DFT results

1. LuV$_2$O$_6$ (space group C2/m): HSE calculated band-gap energy 2.41 eV
2. BaPdSnS4 (space group I4/mcm): r²SCAN calculated band-gap energy 1.92 eV
3. Y$_5$Ir$_{13}$ (space group P$\bar{6}$m2): r²SCAN calculated band-gap energy 0.00 eV
4. GaCl$_2$F (space group P6$_3$/m): HSE calculated band-gap energy 5.37 eV
5. Y$_{15}$CdIn$_{15}$SiO$_{48}$ (space group P1): HSE calculated band-gap energy 4.19 eV
6. Cu$_3$Be$_2$Ga$_3$Te$_8$ (space group P$\bar{4}$): HSE calculated band-gap energy 1.60 eV
7. Zn$_{16}$PdSn$_7$O$_{32}$ (space group C2/m): r²SCANh calculated band-gap energy 2.60 eV
8. Cu$_4$CdZnGe$_2$O$_8$ (space group Pbcm): HSE calculated band-gap energy 1.81 eV